Crystal  Symmetry  System  Functional  Remark  Result
WTaN₂  P6̄m2  O_{N} defect, 25% O substitution  LAK  -  density of states within about 0.4 eV of the Fermi energy 0.280 states/eV per atom
Al₃AuLa  I4mm  -  revPBE  -  density of states within about 0.4 eV of the Fermi energy 0.284 states/eV per atom
NbMo₂VO₈  Cmm2  -  WC  -  density of states within about 0.4 eV of the Fermi energy 0.460 states/eV per atom
lithium gallium telluride (LiGaTe₂)  R3m  -  AM05  -  density of states within about 0.4 eV of the Fermi energy 0.096 states/eV per atom
W₅Nb₃  Im3̄m  -  DFT-r2SCAN  -  density of states within about 0.4 eV of the Fermi energy 0.482 states/eV per atom; Voigt–Reuss–Hill shear modulus 102.3 GPa; isotropic Young's modulus in the Voigt–Reuss–Hill (VRH) scheme 271.7 GPa; elastic tensor component C11 435.7 GPa; elastic tensor component C12 174.9 GPa; elastic tensor component C44 87.00 GPa
AuNa₃  Fm3̄m  -  DFT-r2SCAN  -  density of states within about 0.4 eV of the Fermi energy 0.278 states/eV per atom
ordered TaS₀.₅Se₁.₅  P3m1  As_{Se} defect (site 3 of 3), 1 in every 12 substituted  BLYP  doubtful  density of states within about 0.4 eV of the Fermi energy 0.655 states/eV per atom
HgAg₅  P3m1  -  DFT-PBEsol  -  density of states within about 0.4 eV of the Fermi energy 0.274 states/eV per atom